Within r2SCAN+SOC, a zirconium substitutional on hafnium in hafnium nitride (Hf3N) (R-3c, #167) (on 1 of 24 sublattice sites) is found to have a D(E) averaged from about 0.4 eV below to about 0.4 eV above E_F of 0.601 states/eV per atom. A gallium substitutional on zinc (site 2 of 4) in Mg3AuZn8 intermetallic (R3m, #160) (x_Ga = 3.12%) was studied in HSE, where its D(E) averaged from about 0.4 eV below to about 0.4 eV above E_F equals 0.237 states/eV per atom. Within HSE12, a neutral vacant zinc site in Y8IrZn2 intermetallic (P-1, #2) (simulation box of 33 atoms) is found to have a D(E) averaged from about 0.4 eV below to about 0.4 eV above E_F of 0.540 states/eV per atom. Mg14MnGa intermetallic (P-6m2, #187) was studied in r2SCAN+rVV10, where its D(E) averaged from about 0.4 eV below to about 0.4 eV above E_F equals 0.386 states/eV per atom, its spin polarization around the Fermi energy equals -17.86 % and its largest local spin magnetic moment μ_spin equals 4.377 μB. Within r2SCAN+rVV10, a neutral molybdenum antisite on the selenium site (site 2 of 4) in tantalum tungsten molybdenum selenide (TaW2MoSe8) (P-6m2, #187) (simulation box of 36 atoms) is found to have a D(E) averaged from about 0.4 eV below to about 0.4 eV above E_F of 0.380 states/eV per atom. Within optB88-vdW, lanthanum palladium germanide (LaPd5Ge2) (C2/m, #12) is found to have a D(E) averaged from about 0.4 eV below to about 0.4 eV above E_F of 0.495 states/eV per atom. BaAu3Bi3 intermetallic (P63/m, #176) was studied in LDA, where its D(E) averaged from about 0.4 eV below to about 0.4 eV above E_F equals 0.388 states/eV per atom. Ti6MoCo5 intermetallic (Immm, #71) was studied in GGA-PBEsol, where its D(E) averaged from about 0.4 eV below to about 0.4 eV above E_F equals 0.900 states/eV per atom, its spin polarization around the Fermi energy equals 12.21 %, its isotropic shear modulus μ (Hill approximation) equals 70.25 GPa, its VRH Young's modulus equals 187.2 GPa, its largest local spin magnetic moment μ_spin equals 0.618 μB and its Poisson's ratio (Voigt–Reuss–Hill average) equals 0.332. Within SOGGA, cobalt carbide (Co2C) (Pnnm, #58) is found to have a D(E) averaged from about 0.4 eV below to about 0.4 eV above E_F of 1.063 states/eV per atom. Within GGA-PBEsol, a nickel substitutional on iron in Sc2Fe3Ir intermetallic (R-3m, #166) (on 1 of 12 sublattice sites) is found to have a D(E) averaged from about 0.4 eV below to about 0.4 eV above E_F of 0.935 states/eV per atom, a spin polarization around the Fermi energy of -14.78 %, a total spin moment per cell of 17.6 μB and a largest local spin magnetic moment μ_spin of 1.827 μB. Ti5Al2CN2 (R-3m, #166) was studied in vdW-DF2, where its D(E) averaged from about 0.4 eV below to about 0.4 eV above E_F equals 0.466 states/eV per atom. Within WC, a neutral vacant hafnium site in Hf2CSe MAX phase (simulation box of 32 atoms) is found to have a D(E) averaged from about 0.4 eV below to about 0.4 eV above E_F of 0.231 states/eV per atom. Neutral interstitial nickel in NiSn2 intermetallic (Fm-3m, #225) (simulation box of 24 atoms) was studied in r2SCAN+rVV10, where its D(E) averaged from about 0.4 eV below to about 0.4 eV above E_F equals 0.395 states/eV per atom. A lead substitutional on tin (next to 2 Ge and 2 Si) in SnGe4Si (P1, #1) (on 1 of 4 sublattice sites) was studied in GGA-PBEsol, where its D(E) averaged from about 0.4 eV below to about 0.4 eV above E_F equals 0.070 states/eV per atom. Within optB88-vdW, Sn substituting for Sb (site 3 of 3) in Mo2Sb3 (C2/m) (1 in 18) (remark: doubtful: the average over energy may be far from the value at the Fermi level itself, and can even change the other way) is found to have a D(E) averaged from about 0.4 eV below to about 0.4 eV above E_F of 0.485 states/eV per atom. A neutral vacant palladium site (site 3 of 3) in Pd5CuSn2 intermetallic (Pbam, #55) (simulation box of 32 atoms) was studied in r²SCAN, where its D(E) averaged from about 0.4 eV below to about 0.4 eV above E_F equals 0.363 states/eV per atom. Within r²SCAN, a neutral vacant platinum site (10-fold site) in calcium platinum silicide (Ca2Pt6Si3) (P31m, #157) (simulation box of 33 atoms) is found to have a D(E) averaged from about 0.4 eV below to about 0.4 eV above E_F of 0.371 states/eV per atom. A neutral lanthanum antisite on the yttrium site in LaYPd5Ga2 intermetallic (P4/mmm, #123) (simulation box of 36 atoms) was studied in GGA-PBEsol, where its D(E) averaged from about 0.4 eV below to about 0.4 eV above E_F equals 0.520 states/eV per atom. Within r²SCAN, nickel platinum aluminum oxide (NiPtAl2O8) (Pmmm, #47) is found to have a D(E) averaged from about 0.4 eV below to about 0.4 eV above E_F of 0.476 states/eV per atom. Fe2Pt5Ni7 intermetallic (P4/mmm, #123) was studied in PBEsol+SOC, where its D(E) averaged from about 0.4 eV below to about 0.4 eV above E_F equals 1.382 states/eV per atom, its largest local spin magnetic moment μ_spin equals 2.799 μB and its max. abs. orbital moment on a single atom equals 0.069 μB. A niobium substitutional on tantalum in TaNi3 intermetallic (Pm-3n, #223) (on 1 of 8 sublattice sites) was studied in GGA-PBEsol, where its D(E) averaged from about 0.4 eV below to about 0.4 eV above E_F equals 0.881 states/eV per atom. platinum nickel germanide (Pt2NiGe4) (R-3m, #166) was studied in GGA-PBEsol, where its D(E) averaged from about 0.4 eV below to about 0.4 eV above E_F equals 0.372 states/eV per atom. Within r2SCAN-L, TaCo4Ag intermetallic (F-43m, #216) is found to have a D(E) averaged from about 0.4 eV below to about 0.4 eV above E_F of 1.125 states/eV per atom, a spin polarization around the Fermi energy of -48.51 % and a largest local spin magnetic moment μ_spin of 1.111 μB. Pd3Ni2 intermetallic (C2/c, #15) was studied in HISS (remark: doubtful: the cells may be in different spin or electronic states, so their differences needn't come from the stated change), where its D(E) averaged from about 0.4 eV below to about 0.4 eV above E_F equals 0.438 states/eV per atom, its spin polarization around the Fermi energy equals -51.93 % and its largest local spin magnetic moment μ_spin equals 1.018 μB. Within HSE, a mercury substitutional on gallium in scandium gallium nitride (Sc6Ga2N) (Fm-3m, #225) (on 1 of 8 sublattice sites) is found to have a D(E) averaged from about 0.4 eV below to about 0.4 eV above E_F of 0.672 states/eV per atom. Within vdW-DF3-opt1, TaIrSi (Pnma) is found to have a D(E) averaged from about 0.4 eV below to about 0.4 eV above E_F of 0.319 states/eV per atom. A mercury substitutional on gallium in Ti4GaSiC2 (P-6m2, #187) (on 1 of 4 sublattice sites) was studied in revTPSS, where its D(E) averaged from about 0.4 eV below to about 0.4 eV above E_F equals 0.387 states/eV per atom. Within TM, a cadmium substitutional on copper (site 2 of 5) in Co3Ag4Cu5 intermetallic (P3m1, #156) (x_Cd = 20%) is found to have a D(E) averaged from about 0.4 eV below to about 0.4 eV above E_F of 0.534 states/eV per atom, a spin polarization around the Fermi energy of -45.55 % and a largest local spin magnetic moment μ_spin of 1.783 μB. Within GGA-PBEsol, CoAgCu3 (I4mm) is found to have a D(E) averaged from about 0.4 eV below to about 0.4 eV above E_F of 0.675 states/eV per atom, a spin polarization around the Fermi energy of -57.42 % and a largest local spin magnetic moment μ_spin of 1.611 μB. Ti2Mo3 (R-3m) was studied in MGGAC, where its D(E) averaged from about 0.4 eV below to about 0.4 eV above E_F equals 0.970 states/eV per atom. A neutral nickel antisite on the magnesium site (14-fold site) in Mg3Ni2In2 intermetallic (R-3m, #166) (simulation box of 28 atoms) was studied in AM05, where its D(E) averaged from about 0.4 eV below to about 0.4 eV above E_F equals 0.382 states/eV per atom. A neutral sulfur antisite on the selenium site (next to 3 Mo) in NbMo3S4Se4 (P-6m2, #187) (simulation box of 36 atoms) was studied in HISS, where its D(E) averaged from about 0.4 eV below to about 0.4 eV above E_F equals 0.167 states/eV per atom.